First-principles data

crystal, case, method, remark, ΔE relative to the preferred form with site symmetry -3 [eV], average Re nearest-neighbor distance [Å], min. NN distance of Re [Å], maximum nearest-neighbor (NN) distance d_max of Re [Å], displacement Δr of Re relative to the host lattice site [Å]
cubic In2O3 (space group Ia-3) in which Re replaces 3.12% of the In atoms (9.5×10²⁰ cm⁻³), "periodic array of neutral dopants, site beside 6 O, at the undoped r2SCAN lattice, second-lowest competing form, moved to the site beside 6 O, site symmetry 2", r²SCAN, not checked against measurements, 1.51, 2.044, 1.997, 2.132, 0.03